linear response in r2SCAN run on TaV2C (space group P4/nmm) finished: λep (r2SCAN) = 0.74
linear response in r2SCAN run on tetragonal Nb5Sb4 (space group No. 87) finished: λep (r2SCAN) = 0.37